Calculations on a sheet of Sb4Se3Te3 (P-1) (1 layer) with MACE-MPA-0+D3(BJ) (machine-learned potential) yield a ΔEf of -0.13 eV per atom. With PET-OMat-S+D3(BJ) (machine-learned potential), we obtain for ordered Cs0.25K0.5Rb0.25I0.5Br0.5 (I-4m2) a ΔEf of -1.85 eV per atom. Calculations on TiAl2 (I41/amd) with DFT (PBEsol) yield a ΔEf of -0.44 eV per atom. With PET-MAD-S 1.6 (machine-learned potential), we obtain for Ba3SrSi4N8 (Cm) a ΔEf of -1.40 eV per atom. With DFT (PBEsol), we obtain for RuNiGe2 (P21) a ΔEf of -0.33 eV per atom. Calculations on PdNiGeSi (P21/m) with AM05 (remark: doubtful: it includes the strain energy of another functional's geometry) yield a ΔEf of -0.51 eV per atom. With DFT (PBEsol), we obtain for NbAs2 (C2/m) a ΔEf of -0.60 eV per atom. With MACE-MPA-0 (machine-learned potential), we obtain for ordered PtGe0.5Si0.5 (Cm) a ΔEf of -0.58 eV per atom. Calculations on an ultrathin sheet of Bi5SbSeTe8 (Cm) (number of layers: 1) with PBE+D3 (remark: doubtful: it includes the strain energy of another functional's geometry) yield a ΔEf of -0.16 eV per atom. With rSCAN, we obtain for Li6VCl8 (Fm-3m) (remark: doubtful: it includes the strain energy of another functional's geometry) a ΔEf of -2.00 eV per atom. Calculations on rhombohedral NaNbO3 (R3c) with DFT (PBE) (remark: doubtful: it includes the strain energy of another functional's geometry) yield a ΔEf of -2.53 eV per atom. In the lab, NaNbO3 (Pbcm) shows a formation enthalpy of -1315.9 kJ/mol (298 K). With DFT (PBEsol), we obtain for MoRu2IrO8 (Pm) (remark: doubtful: the cell isn't fully relaxed) a ΔEf of -1.29 eV per atom.